Computed values

| crystal | symmetry | case | functional | remark | result |
|---|---|---|---|---|---|
| H6FeO3F3 | R3m | - | DFT (PBEsol) | not the ground state | net magnetic moment μ 0.4 μB per atom |
| FeRh₄AuGa₂ | P4/mmm | +3% biaxial strain in the (001) plane, other dimensions held | PBEsol+DMFT | - | calculated band gap 0.0 eV |
| C₂₉H₂₃OP | Cc | at 0.5 GPa | PET-OMAD-S+D3(BJ) (machine-learned potential) | - | lowest zone-centre optic mode frequency (negative when imaginary) 28.61 1/cm |
| ZnMoO₃ | R3c | - | CHGNet 0.3.0 (machine-learned potential) | - | atomic volume 12 Å^3/atom |
| Sr₂PtCoSi₂ | P4̄m2 | - | HSE06 hybrid DFT | - | density of states within about 0.2 eV of the Fermi energy 0.262 states/eV per atom |
| C₂H₃AgClN | P2₁/m | at 3 GPa | SG4 | - | electron effective mass m* 1.75 m0 |
| Cr₂Cu₂SbS₆ | C2/m | spins up-up-down | WC | - | calculated band gap 0.0 eV |
| CO2-III | Cmce | - | mBJ | - | electron effective mass m* 2.34 m0 |
| BaFeRhO₆ | P312 | - | r2SCAN meta-GGA | doubtful | K0 105 GPa |
| Hf₂V₂C₃ | C2/m | - | AM05 | - | density of states within about 0.2 eV of the Fermi energy 0.412 states/eV per atom |
| Fe₁₃Ge₃ | Pm3̄m | +1.5% uniaxial strain along [110] | DFT-LDA | - | net magnetic moment μ 1.6 μB per atom |
| LaSc₂O₄ | Cmcm | - | SevenNet-0 (machine-learned potential) | - | lowest zone-centre optic mode frequency (negative when imaginary) 63.94 1/cm |
| LiNi₃C | Pm3̄m | - | MS-PBEl | - | net magnetic moment μ 0.2 μB per atom |
| Na2Ag2GeSn | P-6m2 | - | HSE06 hybrid DFT | - | heat of formation 0.0 eV/atom |
| Ga2AsP | Pmc21 | - | DFT (PBEsol) | - | longitudinal sound velocity vl (polycrystalline) 5.409 km/s; polycrystalline transverse sound velocity 3.144 km/s; ΘD (elastic) 374.5 K |
| MoWRu₂Co₄ | Amm2 | - | MACE-MPA-0 (machine-learned potential) | - | lowest zone-centre optic mode frequency (negative when imaginary) 97.31 1/cm |
| Ir2Ni3 | I4/mmm | - | WC | - | density of states within about 0.2 eV of the Fermi energy 1.552 states/eV per atom |
| tetragonal dimolybdenum nitride | - | +2.4% uniaxial strain along [110] | DFT-LDA | - | density of states within about 0.2 eV of the Fermi energy 0.705 states/eV per atom |
| Ti₃Fe₄Ga | P4/mmm | +4.5% biaxial strain in the (001) plane | SCAN | - | density of states within about 0.2 eV of the Fermi energy 0.459 states/eV per atom; strain-induced change in total energy 70.93 meV atom⁻¹; direction-averaged in-plane stress σip (positive for tension) 19.52 GPa |
| Zr₂PdAg₃Al₂ | P3m1 | - | DFT (PBEsol) | - | heat of formation -0.4 eV/atom |
| Pb₇Si | P4̄m2 | - | SevenNet-0 (machine-learned potential) | doubtful: it relaxed to a cell whose proportions differ from the given one's by over 8%; without LO-TO splitting | highest optical phonon frequency at Γ 218 1/cm |
| TiMoCo₆ | P6̄m2 | at 8 GPa | EAM (force field) | - | atomic volume 12 Å^3/atom |
| RhCu₄Ag₄ | I4/mmm | - | SOGGA11 | doubtful: it includes the strain energy of another functional's geometry | heat of formation 0.2 eV/atom |
| TiSb₃P | Pm | +2% uniaxial strain along [010] | DFT (PBEsol) | doubtful | strain-induced change in total energy 2.885 meV atom⁻¹ |